compound & space group & method & result \\
\hline
Cs$_{2}$ZnSnCl$_{6}$ & Fm$\bar{3}$m & r2SCAN+rVV10 & formation energy per atom -1.77 eV per atom \\
Co$_{2}$NbS$_{3}$ & P2$_{1}$/m & hybrid DFT (HSE06) & computed bandgap 0.28 eV \\